DFT results

crystal, method, remark, result
α-Cr2O3 (01-12) on hexagonal ZnO (10-10), r²SCAN+rVV10, -, work of separation W_sep 1.30 J m⁻²; shortest interfacial contact distance 1.96 Å; interface dipole Δ -0.418 eV
Fm-3m PbSe(110) on P-43m Cu3TaS4(110), r²SCAN+rVV10, -, work of separation W_sep 0.756 J m⁻²; shortest interfacial contact distance 2.36 Å; interface dipole Δ -0.339 eV
Cmc21 Sr2Nb2O7(010) on F-43m BeS(110), r²SCAN+rVV10, -, work of separation W_sep 0.428 J m⁻²; shortest interfacial contact distance 1.61 Å; interface dipole Δ -0.787 eV
"body-centered tetragonal In (001) on cubic Laves phase YPt2 (111), coincidence cell 3", r²SCAN+rVV10, -, work of separation W_sep 2.25 J m⁻²; shortest interfacial contact distance 2.67 Å; contact potential -0.883 eV
P-4m2 InGaSb2(100) [zincblende (110)] on I4/mmm Na2HgO2(001), r²SCAN+rVV10, -, work of separation W_sep 0.214 J m⁻²; shortest interfacial contact distance 3.17 Å; interface dipole Δ 0.558 eV
P63/mmc Cr2AlC(0001) on Fm-3m CoSi2(111), r²SCAN+rVV10, -, work of separation W_sep 4.41 J m⁻²; shortest interfacial contact distance 2.27 Å; contact potential -0.513 eV
α-Ta (100) on cubic SrO (100), r²SCAN+rVV10, this method failed a lab check: work of separation, work of separation W_sep 1.31 J m⁻²
cubic InSb (111)A on hexagonal MoTe2 (0001), r²SCAN+rVV10, -, work of separation W_sep 0.327 J m⁻²; shortest interfacial contact distance 3.55 Å
"orthorhombic Rb2Se3 (010) on cubic Si (100), coincidence cell 2", r²SCAN+rVV10, -, work of separation W_sep 0.836 J m⁻²; shortest interfacial contact distance 2.41 Å; interface dipole Δ -2.95 eV
TaN-terminated ε-Fe2N-type Ta2N (−12−11)–CoAl (110) interface, r²SCAN+rVV10, -, "work of separation W_sep 3.99 J m⁻²; effective work of adhesion min(W_sep, 2γ_metal) 3.99 J m⁻²; contact angle 60.6 deg; interlayer distance at the interface 2.15 Å"
tetragonal Ta3B2 (100) on cubic Rb2Te (110), r²SCAN+rVV10, this method failed a lab check: work of separation, work of separation W_sep 1.20 J m⁻²
cubic HfW2 (110) on hexagonal V2AlC (0001), r²SCAN+rVV10, -, work of separation W_sep 4.85 J m⁻²; shortest interfacial contact distance 2.58 Å; contact potential -0.636 eV
β-ThCl4 (101) on tetragonal AgInS2 (110), r²SCAN+rVV10, -, work of separation W_sep 0.493 J m⁻²; shortest interfacial contact distance 2.59 Å; interface dipole Δ 0.249 eV
orthorhombic AuSn4 (010) on tetragonal TiAl (110), r²SCAN+rVV10, -, work of separation W_sep 1.94 J m⁻²; shortest interfacial contact distance 2.67 Å; contact potential -0.0403 eV
"body-centered tetragonal In (101) on hexagonal SrAg5 (10-10), coincidence cell 2", r²SCAN+rVV10, -, work of separation W_sep 1.45 J m⁻²; shortest interfacial contact distance 2.87 Å; contact potential -0.212 eV
I4/mmm Ba2ZnN2(001) on F-43m GaAs(100), r²SCAN+rVV10, -, work of separation W_sep 1.45 J m⁻²; shortest interfacial contact distance 1.90 Å; interface dipole Δ -2.74 eV
"perovskite Ti3AlN (111) on fcc Cu (111), coincidence cell 2", r²SCAN+rVV10, -, work of separation W_sep 3.91 J m⁻²; shortest interfacial contact distance 2.37 Å; contact potential -0.300 eV
tetragonal LaOCl (001) on tetragonal ThOS (001), r²SCAN+rVV10, -, work of separation W_sep 0.914 J m⁻²; shortest interfacial contact distance 3.03 Å; interface dipole Δ -0.220 eV
NaTl-type LiGa (110) on cubic BN (110), r²SCAN+rVV10, this method failed a lab check: work of separation, work of separation W_sep 0.890 J m⁻²
rhombohedral Al6Ge5 (11-20) on rhombohedral YOF (0001), r²SCAN+rVV10, -, work of separation W_sep 0.480 J m⁻²; shortest interfacial contact distance 1.85 Å; interface dipole Δ 1.59 eV
cubic CaS (100) on PbFCl-type NdSF (001), r²SCAN+rVV10, -, work of separation W_sep 1.10 J m⁻²; shortest interfacial contact distance 2.71 Å; interface dipole Δ -1.55 eV
C40 TaGe2 (10-10) on α-W (110), r²SCAN+rVV10, -, work of separation W_sep 4.36 J m⁻²; shortest interfacial contact distance 2.47 Å; contact potential -0.932 eV
"α-Al (100) on cubic Ba3SnO (100), coincidence cell 3", r²SCAN+rVV10, -, work of separation W_sep 1.41 J m⁻²; shortest interfacial contact distance 3.70 Å; contact potential 1.66 eV
"rhombohedral RbHoS2 (0001) on cubic Ge (100), coincidence cell 2", r²SCAN+rVV10, -, work of separation W_sep 0.401 J m⁻²; shortest interfacial contact distance 3.56 Å; interface dipole Δ -3.31 eV
hexagonal Re (10-10) on hexagonal MnBi (10-11), r²SCAN+rVV10, -, work of separation W_sep 2.97 J m⁻²; shortest interfacial contact distance 2.52 Å; contact potential 1.29 eV
rhombohedral Bi (0001) on trigonal InSiTe3 (0001), r²SCAN+rVV10, this method failed a lab check: work of separation, work of separation W_sep 0.285 J m⁻²
bcc K (111) on trigonal HfSe2 (0001), r²SCAN+rVV10, this method failed a lab check: work of separation, work of separation W_sep 0.898 J m⁻²
"Fm-3m Al(100) on I41/amd HfSiO4(101), fit 3", r²SCAN+rVV10, this method failed a lab check: work of separation, work of separation W_sep 1.25 J m⁻²
cubic HfN (100) on hexagonal BN (0001), r²SCAN+rVV10, this method failed a lab check: work of separation, work of separation W_sep 0.539 J m⁻²
tetragonal YSi2 (001) on Ruddlesden-Popper Ca3Ti2O7 (100), r²SCAN+rVV10, this method failed a lab check: work of separation, work of separation W_sep 1.30 J m⁻²
"Pm-3m BaZrO3(100) on I-42d CdSnAs2(100), fit 2", r²SCAN+rVV10, -, work of separation W_sep 0.452 J m⁻²; shortest interfacial contact distance 1.84 Å; interface dipole Δ -0.900 eV
"hexagonal Ti2GaC (0001) on fcc Cu (111), coincidence cell 2", r²SCAN+rVV10, -, work of separation W_sep 4.28 J m⁻²; shortest interfacial contact distance 2.49 Å; contact potential -0.215 eV